Computed values

PBEsol ΔSCF on HSE06 geometries run on monoclinic HfO2(001) on amorphous SiO2, O atom (bonded to 3 Si at 1.82 to 1.83 Å; 5.0 Å from the defect's centre; 3.3 Å into the amorphous SiO2 from the interface) at an O vacancy (charge +2; 0.5 Å into the monoclinic HfO2 from the interface) in a stack (remark: atoms' shifts narrowly missed their lab check; one small model of the interface; atoms move off their sites; includes this model's interface dipole) finished: final-state contribution to the O 1s core-level shift relative to the average line inside defect-free monoclinic HfO2 = 0.92 eV